Tantalum-site bismuth (Bi_Ta) (site 4 of 4) in a sheet of Ta4WSe10 (on 1 of 8 sublattice sites) was studied in HSE (remark: doubtful: it includes the strain energy of another functional's geometry), where its substitution energy equals 3.75 eV. Within GGA-PBEsol, oxygen-site chlorine (Cl_O) (site 2 of 2) in rhombohedral Mg2WMoO6 (R3) (on 1 of 24 sublattice sites) is found to have a substitution energy of 3.56 eV. Silver-site zirconium (Zr_Ag) (site 1 of 2) in orthorhombic Ag3PS4 (Pmn21) (on 1 of 12 sublattice sites) was studied in SCAN+rVV10 (remark: doubtful: it includes the strain energy of another functional's geometry), where its substitution energy equals -1.06 eV. Zirconium-site tantalum (Ta_Zr) in tetragonal ZrPd5As (P4/mmm) (on 1 of 4 sublattice sites) was studied in HSE, where its substitution energy equals 2.00 eV. Within HSE, N substituting for S (site 2 of 2) in Zn3S2Se (P-4m2) (1 in 16) (remark: doubtful: it includes the strain energy of another functional's geometry) is found to have a substitution energy of 4.23 eV. Within r2SCAN+D3(BJ), Sb substituting for Pt (site 2 of 2) in ZrTa2Pt2Se10 (P3m1) (1 in 6) is found to have a substitution energy of 0.98 eV. Within GGA-PBEsol, silver-site gold (Au_Ag) (site 1 of 2) in tetragonal Ag2CuAsS4 (I-4) (on 1 of 8 sublattice sites) is found to have a substitution energy of 0.50 eV. Within r²SCAN, lead-site gold (Au_Pb) (site 4 of 4) in monoclinic Pb7S5Se2 (C2/m) (on 1 of 21 sublattice sites) is found to have a substitution energy of 2.22 eV. Vanadium-site niobium (Nb_V) in orthorhombic GaVO4 (Cmcm) (on 1 of 6 sublattice sites) was studied in HSE, where its substitution energy equals -0.43 eV. Phosphorus-site arsenic (As_P) (site 1 of 6) in monoclinic InAlP2 (Cm) (on 1 of 18 sublattice sites) was studied in MACE-MPA-0 (machine-learned potential), where its substitution energy equals 0.14 eV. Within r²SCAN, phosphorus-site sulfur (S_P) (next to 1 Al, 2 Ga and 1 In) in tetragonal InGa4Al3P8 (P-42m) (on 1 of 16 sublattice sites) is found to have a substitution energy of 0.47 eV. Indium-site magnesium (Mg_In) in cubic Yb3InC (Pm-3m) (on 1 of 8 sublattice sites) was studied in HSE, where its substitution energy equals 0.67 eV. Tellurium-site sulfur (S_Te) (site 4 of 4) in trigonal Sn4AsTe7 (P-3m1) (on 1 of 21 sublattice sites) was studied in r2SCAN+rVV10, where its substitution energy equals 0.11 eV. Titanium-site copper (Cu_Ti) in tetragonal PbTiO3 (on 1 of 8 sublattice sites) was studied in r²SCAN, where its substitution energy equals 9.99 eV. Within HSE, Ga substituting for Te in InSiTe3 (P-31m) (1 in 18) (remark: doubtful: it includes the strain energy of another functional's geometry) is found to have a substitution energy of 1.91 eV. Within GGA-PBEsol, palladium-site nickel (Ni_Pd) (site 1 of 4) in tetragonal Pd9CuSn2 (P4/mmm) (on 1 of 18 sublattice sites) is found to have a substitution energy of 0.28 eV. Nitrogen-site phosphorus (P_N) in tetragonal MnN (I4/mmm) (on 1 of 16 sublattice sites) was studied in PET-OMat-S (machine-learned potential) (remark: doubtful), where its substitution energy equals 2.12 eV. Copper-site niobium (Nb_Cu) in orthorhombic SrCuO2 (Cmcm) (on 1 of 8 sublattice sites) was studied in r²SCAN, where its substitution energy equals -3.82 eV. Within HSE, Sn substituting for Al in La2PtAl (R3m) (1 in 8) is found to have a substitution energy of -0.37 eV. Mercury-site antimony (Sb_Hg) (site 5 of 7) in triclinic Hg7Se2Te5 (P1) (on 1 of 14 sublattice sites) was studied in MACE-MPA-0 (machine-learned potential), where its substitution energy equals 0.91 eV. Selenium-site iodine (I_Se) (site 1 of 3) in monoclinic MgZr4Se8 (C2/m) (on 1 of 16 sublattice sites) was studied in PET-OMAD-S (machine-learned potential), where its substitution energy equals 0.71 eV. Phosphorus-site nitrogen (N_P) (next to 3 Nb and 3 Ta) in trigonal TaNbMoP3 (P3m1) (on 1 of 12 sublattice sites) was studied in GGA-PBEsol, where its substitution energy equals 1.12 eV. Silver-site zinc (Zn_Ag) (site 2 of 2) in tetragonal Mg4Ag3Ga (P4/mmm) (on 1 of 12 sublattice sites) was studied in SOGGA11 (remark: doubtful), where its substitution energy equals 0.43 eV. Ge substituting for Sb (6-fold site) in CaV3Sb4 (Fmmm) (1 in 16) was studied in optPBE-vdW (remark: doubtful: it includes the strain energy of another functional's geometry), where its substitution energy equals -0.59 eV.